Calculated properties

Pb3ZrTi2O9 (space group Pm), +1% biaxial strain in the (010) plane by DFT-PBEsol (remark: doubtful) -> longest distance from Ti to its first shell of neighbours 2.267 Å
TiCoPtAl (space group Pmmm, orthorhombic) by DFT-PBE -> longest distance from Ti to its first shell of neighbours 2.896 Å